First-principles data

Task: estimate the CCSD(T)//ωB97X-D3(BJ) result for dissociative electron ionisation of an isolated CBr<sub>3</sub> molecule giving neutral CBr<sub>2</sub>, Br⁺ and 2 outgoing electrons (remark: not checked against measurements).
Answer: thermochemical threshold energy at 0 K 13.89 eV